First-principles data

bilayer of α-In$_{2}$Se$_{3}$-type Al$_{2}$Te$_{3}$ (fourfold side up) on α-In$_{2}$Se$_{3}$-type Al$_{2}$Te$_{3}$ (fourfold side down) sliding from AbBcA BaCcB to AbBcA CbAaC stacking, stacking notation starts at the bottom, capitals mark anions; r²SCAN+rVV10 (remark: not checked against measurements; a change to the β form may be easier than sliding); activation energy for interlayer sliding 18.53 meV per unit cell; sliding energy barrier per unit area 1.282 meV Å⁻²
pair of identically oriented GaS monolayers undergoing interlayer slip from AbbA BccB to AbbA CaaC stacking, vertical pressure P$_{z}$ = 1 GPa, site labels in bottom-up order, uppercase anions; optB86b-vdW (remark: not checked against measurements; this method probably binds layers somewhat too strongly); activation energy for interlayer sliding 21.22 meV per unit cell; sliding energy barrier per unit area 1.899 meV Å⁻²
an antiparallel bilayer of CdCl2 on ZrSe2 sliding from AbC AcB to AbC BaC stacking, sites lettered from the bottom, anions in capitals, strained to a common lattice; r²SCAN+rVV10 (remark: not checked against measurements); E$_{b}$ for sliding out of AbC AcB stacking 17.77 meV per unit cell; sliding barrier per area out of AbC AcB stacking 1.422 meV Å⁻²; E$_{b}$ for sliding out of AbC BaC stacking 8.74 meV per unit cell; peak interlayer shear stress out of AbC AcB stacking 301 MPa
bilayer PtS$_{2}$ in antiparallel alignment as it slides from the AbC AcB to the AbC BaC configuration, vertical pressure P$_{z}$ = 2 GPa, site labels in bottom-up order, uppercase anions; optB86b-vdW (remark: not checked against measurements; this method probably binds layers somewhat too strongly); activation energy for interlayer sliding 42.18 meV per unit cell; sliding energy barrier per unit area 3.878 meV Å⁻²
bilayer of α-In$_{2}$Se$_{3}$-type In$_{2}$S$_{3}$ (fourfold side up) on α-In$_{2}$Se$_{3}$-type In$_{2}$S$_{3}$ (fourfold side down) sliding from AbBcA BaCcB to AbBcA CbAaC stacking, biaxial strain ε = +2%, site order: bottom to top, uppercase = anion; r²SCAN+rVV10 (remark: not checked against measurements; a change to the β form may be easier than sliding); activation energy for interlayer sliding 25.18 meV per unit cell; sliding energy barrier per unit area 1.868 meV Å⁻²